compound  space group  system  theory  result
MgGe(PO<sub>4</sub>)<sub>2</sub>  C2/m  at 600 K  r2SCAN  lattice thermal conductivity 4.9 W/(m K); isotopically pure lattice thermal conductivity 5.0 W/(m K); lattice thermal conductivity in 100 nm grains 4.1 W/(m K); lattice thermal diffusivity 1.5 mm²/s; isochoric heat capacity 3.39 MJ/(m³ K); heat capacity weighted anharmonic linewidth percent of frequency 3.5
BaSr2AlO4F  I4/mcm  at 300 K  r2SCAN  lattice thermal conductivity (a) 3.4 W/(m K); lattice thermal conductivity (b) 3.4 W/(m K); lattice thermal conductivity (c) 3.5 W/(m K)
Sr<sub>3</sub>InP<sub>3</sub>  Pnma  at 300 K  r2SCAN+rVV10  lattice thermal conductivity 2.1 W/(m K); isotopically pure lattice thermal conductivity 2.1 W/(m K); lattice thermal conductivity in 100 nm grains 1.5 W/(m K); lattice thermal diffusivity 1.5 mm²/s; isochoric heat capacity 1.43 MJ/(m³ K); heat capacity weighted anharmonic linewidth percent of frequency 1.8
K<sub>4</sub>Y<sub>3</sub>SbSe<sub>8</sub>  R-3m  at 300 K  r2SCAN+rVV10  lattice thermal conductivity (a) 3.0 W/(m K); lattice thermal conductivity (b) 3.0 W/(m K); lattice thermal conductivity (c) 1.9 W/(m K)
B8O  Cm  at 300 K  r2SCAN  lattice thermal conductivity (a) 130 W/(m K); lattice thermal conductivity (b) 110 W/(m K); lattice thermal conductivity (c) 97 W/(m K)
alpha-barium pyrophosphate  -  at 300 K  r2SCAN  lattice thermal conductivity 1.4 W/(m K); isotopically pure lattice thermal conductivity 1.4 W/(m K); lattice thermal conductivity in 100 nm grains 1.1 W/(m K); lattice thermal diffusivity 0.80 mm²/s; isochoric heat capacity 1.73 MJ/(m³ K); heat capacity weighted anharmonic linewidth percent of frequency 3.1
SiAs<sub>4</sub>Se<sub>8</sub>  F-43m  at 300 K  r2SCAN+rVV10  lattice thermal conductivity 0.87 W/(m K); isotopically pure lattice thermal conductivity 0.88 W/(m K); lattice thermal conductivity in 100 nm grains 0.73 W/(m K); lattice thermal diffusivity 0.56 mm²/s; isochoric heat capacity 1.57 MJ/(m³ K); heat capacity weighted anharmonic linewidth percent of frequency 6.8
Cu<sub>2</sub>CdGeTe<sub>3</sub>S  Cm  at 300 K  r2SCAN+rVV10  lattice thermal conductivity (a) 4.3 W/(m K); lattice thermal conductivity (b) 4.0 W/(m K); lattice thermal conductivity (c) 3.8 W/(m K)
delafossite CuInO2  R-3m  at 300 K  r2SCAN  lattice thermal conductivity (a) 26 W/(m K); lattice thermal conductivity (b) 26 W/(m K); lattice thermal conductivity (c) 37 W/(m K)
Sr<sub>3</sub>CdPtO<sub>6</sub>  R-3c  at 300 K  r2SCAN  lattice thermal conductivity 4.4 W/(m K); isotopically pure lattice thermal conductivity 4.4 W/(m K); lattice thermal conductivity in 100 nm grains 3.2 W/(m K); lattice thermal diffusivity 1.8 mm²/s; isochoric heat capacity 2.44 MJ/(m³ K); heat capacity weighted anharmonic linewidth percent of frequency 2.3
BaCrSn<sub>2</sub>F<sub>8</sub>  P-1  at 300 K  r2SCAN+U+rVV10  lattice thermal conductivity 1.4 W/(m K); isotopically pure lattice thermal conductivity 1.4 W/(m K); lattice thermal conductivity in 100 nm grains 1.2 W/(m K); lattice thermal diffusivity 0.56 mm²/s; isochoric heat capacity 2.43 MJ/(m³ K); heat capacity weighted anharmonic linewidth percent of frequency 8.0
Sc(TeO3)F  Pnna  at 600 K  r2SCAN  lattice thermal conductivity (a) 1.7 W/(m K); lattice thermal conductivity (b) 1.5 W/(m K); lattice thermal conductivity (c) 1.8 W/(m K)